[rev-vdW-DF2 on r2SCAN+rVV10 geometries] amorphous LaAlO3 network, one H2O molecule (remark: not checked against measurements; a learned potential made the glass; for the intact gas, which may also react with the glass; in some cells a lower site may be missing, or a structure isn't fully relaxed): solution energy at the lowest site (from the free gas, negative if bound, median over 5 cells) = -0.88 eV